Relaxed structures from a DFT study of these cases:
- an O vacancy with added H and F near the interface of Si4O5N2 on Si(001)
- an O vacancy near the interface of Si4O5N2 on Si(001)

They can include metastable forms and reference structures, such as a clean host or a free molecule. Learned potentials proposed many of the starting structures, and made any amorphous part.

A periodic cell (FH7N22O53Si154, charge +2), relaxed in HSE06:
237
Lattice="11.5491 0 0 0 11.5491 0 -0.5436 -0.5228 28.8671" pbc="T T T"
O 10.909 7.288 0.174
O 0.389 11.349 0.336
O 3.3 11.321 0.357
Si 10.299 11.415 0.522
Si 9.292 3.832 0.6
O 5.149 6.027 0.626
Si 4.939 11.244 0.645
Si 2.193 3.557 0.663
Si 4.57 7.534 0.693
Si 5.184 3.285 0.842
Si 9.468 7.442 1.009
Si 2.269 7.586 1.048
Si 1.842 11.35 1.144
Si 9.56 1.782 1.838
O 5.538 8.067 1.89
Si 1.789 5.52 2.039
Si 9.55 9.575 1.974
Si 5.478 1.455 2.15
Si 5.463 5.233 2.06
Si 1.837 1.828 2.248
Si 9.369 5.516 2.245
Si 5.525 9.662 2.312
Si 1.813 9.424 2.405
Si 7.578 1.719 3.274
Si 11.351 1.859 3.428
Si 7.383 5.606 3.433
Si 11.398 5.557 3.435
Si 7.614 9.653 3.4
Si 3.639 5.56 3.52
Si 11.33 9.457 3.531
Si 3.695 1.725 3.645
Si 3.683 9.573 3.764
Si 7.492 3.648 4.74
Si 7.492 7.612 4.71
Si 7.577 -0.065 4.828
Si 11.35 7.495 4.817
Si 11.355 11.451 4.799
Si 3.695 3.688 4.925
Si 11.374 3.707 4.868
Si 3.691 7.513 4.881
Si 3.638 11.455 5.074
Si 9.401 7.531 6.135
Si 9.466 -0.101 6.206
Si 1.742 3.687 6.24
Si 5.642 3.677 6.219
Si 9.409 3.706 6.163
Si 1.729 7.534 6.188
Si 5.635 7.557 6.185
Si 5.659 11.431 6.235
Si 1.66 -0.109 6.266
Si 9.411 5.634 7.539
Si 1.703 9.473 7.533
Si 9.438 9.472 7.507
Si 1.719 1.79 7.617
Si 5.628 1.78 7.6
Si 9.447 1.808 7.574
Si 1.74 5.632 7.578
Si 5.645 5.631 7.552
Si 5.614 9.477 7.552
Si 3.679 1.765 8.918
Si 3.695 5.64 8.91
Si 11.347 5.639 8.918
Si 3.644 9.497 8.862
Si 7.535 9.477 8.907
Si 11.351 9.485 8.895
Si 7.535 1.787 8.954
Si 11.357 1.789 8.955
Si 7.528 5.639 8.95
Si 3.656 7.6 10.247
Si -0.179 -0.159 10.291
Si 3.664 -0.163 10.263
Si 7.534 -0.158 10.28
Si -0.184 3.71 10.284
Si 3.684 3.691 10.258
Si 7.518 3.717 10.303
Si -0.184 7.59 10.265
Si 7.526 7.574 10.298
Si 5.588 -0.152 11.611
Si 9.449 -0.159 11.649
Si 1.761 3.668 11.616
Si 9.45 3.664 11.632
Si 1.739 7.57 11.638
Si 9.467 7.606 11.639
Si 5.564 7.667 11.62
Si 1.764 -0.162 11.651
Si 5.578 3.708 11.652
Si 1.729 5.598 12.945
Si 9.489 5.628 12.884
Si 5.513 5.721 12.896
Si 5.594 1.744 12.977
Si 9.418 1.747 13.015
Si 1.738 1.762 13.02
Si 1.805 9.477 13.044
Si 9.438 9.507 13.058
Si 5.655 9.56 13.073
Si 7.512 5.788 14.061
Si 3.691 1.794 14.348
Si -0.178 5.44 14.305
Si -0.209 1.68 14.373
Si 7.485 1.719 14.373
Si 3.599 5.675 14.367
Si -0.148 9.464 14.356
Si 3.74 9.543 14.444
Si 7.565 9.646 14.519
Si 7.323 3.855 15.272
Si -0.141 7.448 15.543
Si 7.579 7.566 15.593
Si 3.673 3.726 15.716
Si -0.217 -0.222 15.803
Si 3.733 -0.057 15.799
Si 11.192 3.537 15.798
Si 3.929 7.628 15.836
Si 7.621 -0.001 16.058
Si 1.876 7.008 16.548
Si 9.018 3.855 16.775
Si 5.64 4.422 16.813
Si 9.497 7.075 16.834
Si 1.728 0.062 17.039
H 1.697 1.688 16.979
Si 1.712 3.363 16.971
Si 5.87 6.769 16.97
Si 5.572 -0.012 17.291
N 9.28 5.422 17.423
Si 9.663 -0.053 17.497
H 1.854 5.881 17.522
O 8.277 2.748 17.786
O 5.325 10.102 18.108
N 5.63 1.334 18.438
O 6.028 3.932 18.352
O 9.488 10.198 18.448
O 10.242 1.111 18.529
O 1.977 3.574 18.548
O 6.3 6.938 18.527
N 9.815 7.606 18.458
Si 6.884 2.576 18.63
Si 9.689 5.97 18.981
Si 1.829 -0.062 19.444
O 3.299 8.704 19.358
Si 4.405 9.922 19.45
O 11.096 5.344 19.458
Si 9.392 8.923 19.453
N 3.551 -0.116 19.576
Si 4.537 1.294 19.821
Si 7.143 7.036 19.926
Si 10.835 1.329 20.049
N 1.023 1.463 19.971
N 7.798 8.641 20.007
O 7.394 2.284 20.117
Si 1.924 2.991 20.087
N 8.477 5.895 20.147
N 1.175 10.033 20.185
O 1.302 7.068 20.435
Si 2.062 8.533 20.431
N 3.477 2.48 20.606
O 5.38 9.639 20.697
O 7.52 -0.339 20.802
Si 0.425 5.676 20.784
O 10.349 9.053 20.797
O 10.53 0.01 20.907
O 10.143 2.514 20.902
O 1.343 4.293 20.94
H 6.12 6.821 20.948
Si 6.973 9.707 21.052
Si 7.047 1.151 21.251
Si -0.174 10.243 21.262
N 5.366 1.123 21.352
Si 9.017 5.641 21.768
F 2.694 8.619 21.865
N 10.766 5.887 22.023
H 2.923 0.461 22.099
Si 3.888 1.563 22.113
O 8.641 4.146 22.244
Si 9.258 2.659 22.29
O 8.005 1.63 22.451
O 8.075 6.705 22.538
O 7.233 9.241 22.582
O 0.428 10.435 22.747
Si 7.191 7.799 23.334
O 5.614 7.395 23.395
O 10.183 2.405 23.573
O 3.959 2.016 23.664
Si 10.969 6.179 23.733
H 1.209 4.688 23.789
O 10.814 7.759 24.081
Si 0.988 10.907 24.235
N 0.855 5.465 24.329
O 2.5 -0.056 24.38
H 7.07 4.37 24.357
O 9.626 5.559 24.419
O 3.224 8.063 24.405
O 0.064 0.575 24.731
Si 4.7 7.489 24.733
Si 3.579 1.027 24.95
N 7.822 7.749 24.921
Si 10.466 1.669 24.988
N 7.112 4.949 25.182
N 0.881 9.483 25.16
Si 8.38 6.088 25.322
O 4.902 0.247 25.448
O 4.606 6.006 25.409
Si 10.905 8.757 25.368
O 9.785 9.912 25.457
O 9.184 0.912 25.615
Si 2.194 8.493 25.592
N 5.375 8.603 25.855
O 10.939 2.81 26.009
Si 1.343 5.545 25.992
N 7.264 10.544 26.049
O 3.037 1.956 26.148
Si 7.053 8.824 26.054
Si 5.743 5.131 26.194
O 1.788 7.071 26.254
Si 8.891 11.009 26.269
O 2.472 4.464 26.404
Si 5.922 -0.095 26.682
O 10.878 7.908 26.732
O 2.956 9.366 26.703
N 5.102 3.664 26.817
N 8.877 6.154 26.94
Si 3.405 3.291 27.031
N 0.001 5.251 27.031
Si 4.454 9.089 27.209
O 6.469 1.286 27.324
Si -0.41 3.62 27.384
O 6.307 6.016 27.442
Si 10.459 6.509 27.44
O 7.465 8.368 27.56
N 5.096 10.528 27.911
O 9.224 11.014 27.859
Si 6.074 2.74 27.95
Si 7.637 6.786 27.952
O 0.715 2.829 28.215
O 4.384 7.89 28.269
O 9.895 3.612 28.38
O 7.433 3.413 28.506
H 1.205 7.306 28.562
N 3.186 2.992 28.744
